Calculations on Ga₂GeTe₂ in P3̄m1 with the study of doping limits (r²SCAN+rVV10, against HSE06's band edges) yield an n-type doping limit below the conduction band minimum of -0.01 eV.
With the study of doping limits (r²SCAN, against HSE06's band edges), we obtain for Ga₄GeSb₂Te in I4̄2m an n-type doping limit below the conduction band minimum of 0.46 eV and a p-type dopability limit above the valence band edge of -0.04 eV.